Simulation summary

PtMg2 (Fm-3m, No. 225) | MACE-MPA-0 (machine-learned potential) | GH 23.13 GPa | Young's modulus E in the Hill approximation 62.00 GPa | C11 104.9 GPa | C12 44.64 GPa | C44 19.35 GPa | Poisson's ratio (Voigt–Reuss–Hill average) 0.340